Simulation summary

Within DFT (PBEsol), In7N3P3As (space group Cm) (remark: doubtful: it relaxed to a cell whose proportions differ from the given one's by over 8%) is found to have a density of states N(E) averaged over approximately EF ± 0.4 eV of 0.049 states/eV per atom.
Within MACE-MPA-0 (machine-learned potential), the (010) surface of SnTaNbO6 (space group Cm) (7.7 Å film) is found to have a surface energy per unit area of 0.5 J/m2.
Within r2SCAN+SOC, the (0 0 1) Pd4 Pt1 Rh1 surface (space group #12) (12.6 Å thick film) is found to have a density of states N(E) averaged over approximately EF ± 0.2 eV of 1.969 states/eV per atom.
Within rev-vdW-DF2, the (100) surface of Mg4ScSe5 (space group I4/mmm) (7.7 Å film) is found to have a calculated bandgap of 0.0 eV.
the (0 1 0) Ag1 Cs2 S4 V1 surface (space group #70) (7.0 Å thick film) was studied in DFT (r2SCAN), where its electron affinity (EA) equals 2.9 eV.
Within DFT (PBEsol), Al1 N6 W5 (space group #156) is found to have a density of states N(E) averaged over approximately EF ± 0.4 eV of 0.555 states/eV per atom.
Within optPBE-vdW, Br4 Pb6 Se3 Te1 (space group #1) (remark: doubtful: it includes the strain energy of another functional's geometry) is found to have a ΔEf of -0.8 eV/atom.
The Ag_Ti defect in Ti1 W7 (space group #115) (1 out of 4) was studied in r2SCAN+SOC (remark: doubtful: it includes the strain energy of another functional's geometry), where its energy of substitution equals 3.0 eV.
Within rev-vdW-DF2, the neutral v_N defect in Ga1 La1 N1 Pd1 (space group #129) (cell size N_atoms = 32) is found to have a density of states N(E) averaged over approximately EF ± 0.4 eV of 0.392 states/eV per atom.
the (112̄0) Ta1 Ti1 W1 surface (space group #156) (6.8 Å thick film) was studied in vdW-DF, where its E_vac − EF equals 4.2 eV.
Ca2ScTaO6 (space group Fm-3m) was studied in HLE16, where its ⟨ε∞⟩ equals 4.420, its directionally averaged long-wavelength refractive index equals 2.102 and its birefringence n∥ − n⊥ relative to the optic axis equals 0.000.
Within hybrid DFT (HSE06), C2 Nb5 (space group #15) is found to have a density of states N(E) averaged over approximately EF ± 0.4 eV of 0.453 states/eV per atom.